When the Se_Si–Au_Si pair in diamond cubic Si (charge 0, spin 1/2, about Cs symmetry, nucleus: Se with 3 Si at 2.42 Å and 1 Au at 2.76 Å, part of the defect, 2.76 Å from the atom with the most spin) is calculated with HSE06 hybrid DFT (remark: sensitive to the k-mesh; rough, as it's sensitive to the k-mesh; the isotropic part lacks core polarization; in a test radical the isotropic part was over 25% off the all-electron value), the ⁷⁷Se A-tensor principal component of least magnitude is -9.72 MHz, the ⁷⁷Se A-tensor principal component (middle by magnitude) is -14.1 MHz and the largest-magnitude principal value of the ⁷⁷Se hyperfine tensor is -16.6 MHz.